Computed values

Formula, Symmetry, Case, Theory, Remark, Result
corundum (alumina), -, "Ge_Al–V_O center, charge 0, spin 1/2, about C1 symmetry, nucleus: Al with 5 O at 1.85 to 1.97 Å, 2.91 Å from the atom with the most spin", DD-PBE0 on HSE06 geometries, "the sign means little, as η is near 1", quadrupole coupling eQVzz/h of ²⁷Al 2.16 MHz
wurtzite AlN, P63mc, "As on Al's site, charge -1, spin 1/2, about Cs symmetry, nucleus: Al with 4 N at 1.83 to 1.91 Å, 3.42 Å from the atom with the most spin, mean of 2 alike", DD-PBE0 on HSE06 geometries, this charge is never the stable one, quadrupole coupling eQVzz/h of ²⁷Al -6.08 MHz; net spin on the atom (in its Voronoi cell) 0.001 electrons